Crystal & Symmetry & Case & Functional & Remark & Isotropic ¹⁷⁷Hf hyperfine coupling a [MHz] & Axial ¹⁷⁷Hf hyperfine coupling b (A∥ = a + 2b) [MHz] \\
\hline
HfZrO$_4$ & Pc & Al-Sc pair (AlHf–ScHf), polar orthorhombic phase, Hf and Zr in alternate (001) planes, charge -1, spin 1/2, about C1 symmetry, nucleus: Hf with 7 O at 2.05 to 2.25 Å, 3.65 Å from the atom with the most spin & PBEsol on HSE06 geometries & this charge is never the stable one; the isotropic part lacks core polarization & -8.31 & 0.25 \\